Simulation summary

* monoclinic SnMo2TiS8 (#10): PBEsol+DMFT maximum PM-phase persistent d-shell moment 0.825 μB, maximum equal-time d-shell moment 1.953 μB, m*/m_band 1.608
* Ca2BiSbO6 (R3): SevenNet-0 (machine-learned potential) stiffness matrix element C44 51.05 GPa, Hill-averaged Poisson ratio 0.314, polycrystalline longitudinal elastic wave velocity v_l 5.476 km/s, polycrystalline shear wave velocity 2.849 km/s, Debye temperature (elastic) 388.0 K